Calculations on monoclinic zirconium dioxide with revTPSS (remark: doubtful: it includes the strain energy of another functional's geometry) yield a ΔH$_f$ of -3.5 eV/atom. Experiment gives it a formation enthalpy of -258.2 kcal/mol (baddeleyite).
Calculations on hexagonal close-packed ruthenium metal (+1.5% axial strain along [11$\bar{2}$0] at fixed cross-section) with OFR2 yield an electronic density of states near the Fermi level (within about 0.2 eV) of 0.818 states/eV per atom, a Fermi velocity averaged over the Fermi surface of 6.392 10⁵ m/s, a strain energy of 5.245 meV per atom and a longitudinal stress in uniaxial tension (+) or compression (−) of 8.703 GPa.
With AM05, we obtain for Hg$_2$SiTe$_4$ (space group #121) a ΔH$_f$ of -0.1 eV/atom.
Calculations on PdV$_2$Si$_2$ (space group #127) ((001) in-plane biaxial strain of -2.25%) with PET-OMat-S (machine-learned potential) yield a strain energy of 9.937 meV per atom and a half-trace of the in-plane stress tensor (compression negative) of -5.314 GPa.
Calculations on Ca$_2$PN$_3$ (space group #64) with optPBE-vdW (remark: doubtful) yield a direction-averaged hole mass m$_h$ (harmonic mean) of 0.757 m_e.
Calculations on CoLa$_2$MgO$_6$ (space group #148) (+0.8% strain applied along the [0001] axis) with DFT (r2SCAN) yield an electronic density of states near the Fermi level (within about 0.2 eV) of 0.566 states/eV per atom, a spin polarization around the Fermi energy of -100 % and a largest atomic spin magnetic moment of 0.747 μ_B.
Calculations on TaW4MoAs6 (space group P3m1) with v2-sregTM yield an electronic density of states near the Fermi level (within about 0.4 eV) of 0.994 states/eV per atom.
Calculations on C14H24Sn2 (space group C2/m) with DFT (LDA) (remark: doubtful) yield a direction-averaged hole mass m$_h$ (harmonic mean) of 2.215 m_e.
With DFT (r2SCAN), we obtain for Mg$_3$GeO (space group #221) a density of 3.627 g cm⁻³, a mean NN distance of 2.273 angstrom, an a of 4.198 angstrom and a mean Mg-site bond distance (CN = 2) of 2.099 angstrom.
Calculations on WMoSi$_4$ (space group #129) ((001) in-plane biaxial strain of +1%) with DFT (r2SCAN) yield a perpendicular strain ε$_⊥$ along the (001) normal of -0.322 %.
Calculations on Pb$_7$Nb$_{10}$ (space group #162) with DFT (r2SCAN) yield a ΔH$_f$ of 0.2 eV/atom.
With mBEEF, we obtain for IrPd2 (space group I4/mmm) (on the lattice of CoPd2) a calculated bandgap of 0.0 eV.